DFT results

r2SCAN predicts that intermetallic Ir<sub>3</sub>Zn<sub>2</sub>Ga (space group Cmmm) has an EFG V<sub>zz</sub> (Ga) of -0.42 ×10²¹ V/m², a (V<sub>xx</sub> − V<sub>yy</sub>)/V<sub>zz</sub> at the Ga site of 0.17, an absolute value of eQV_zz/h at the gallium nucleus of 1.75 MHz and a highest-frequency Ga NQR line of 0.877 MHz.
r2SCAN predicts that La2Ni2Al (space group P4/mbm) has an EFG V<sub>zz</sub> (La) of 7.96 ×10²¹ V/m², a (V<sub>xx</sub> − V<sub>yy</sub>)/V<sub>zz</sub> at the La site of 0.61, an absolute value of eQV_zz/h at the lanthanum nucleus of 39.6 MHz, a highest-frequency La NQR line of 8.16 MHz, an EFG V<sub>zz</sub> (Ni) of 6.24 ×10²¹ V/m² and a (V<sub>xx</sub> − V<sub>yy</sub>)/V<sub>zz</sub> at the Ni site of 0.27.
r2SCAN+rVV10 gives TlAsBr4 (space group C2/c) an average QTAIM charge of Tl of 0.71 e, an average QTAIM charge of As of 1.06 e and an average QTAIM charge of Br of -0.44 e.
r2SCAN gives Sr2In7 (space group P-3m1) a mean atomic volume of 28.4 A^3/atom.
r2SCAN+rVV10 predicts that CuPt-ordered InGaSb<sub>2</sub> (space group R3m) has an elastic constant C<sub>11</sub> of 88.8 GPa, an elastic constant C<sub>12</sub> of 30.6 GPa, an elastic constant C<sub>13</sub> of 27.0 GPa, an elastic constant C<sub>33</sub> of 99.0 GPa, an elastic constant C<sub>44</sub> of 24.0 GPa and an elastic constant C<sub>14</sub> of -7.6 GPa.
r2SCAN+rVV10 gives Ba<sub>2</sub>YPd<sub>3</sub>Sb<sub>4</sub> (barium yttrium palladium antimonide) (space group P-4m2) a 5p orbital population per Ba atom (occupied states) of 6.0, a mean energy of the filled barium 5p states measured from the Fermi level of -13.58 eV, a 4d orbital population per Y atom (occupied states) of 2.1, a mean energy of the filled yttrium 4d states measured from the Fermi level of -2.13 eV, a 4d orbital population per Pd atom (occupied states) of 9.4 and a mean energy of the filled palladium 4d states measured from the Fermi level of -2.92 eV.
r2SCAN predicts that YSc<sub>3</sub>O<sub>6</sub> (yttrium scandium oxide) (space group P2<sub>1</sub>/m) has a splitting of the top two valence bands of 0.33 eV.
r2SCAN predicts that CrPd<sub>6</sub>Te (chromium palladium telluride) (space group P4/mmm) has a Drude plasma energy ħΩ_p of 2.60 eV, an rms band velocity at the Fermi level of 2.01 ×10⁵ m/s, a resistivity–mean free path product (ρλ) of 17.2 ×10⁻¹⁶ Ω m², a minimum plasma frequency of 2.51 eV, a maximum Drude plasma frequency of 2.64 eV and a product of bulk resistivity and mean free path (ρ<sub>0λ</sub>) along the optimal axis of 16.7 ×10⁻¹⁶ Ω m².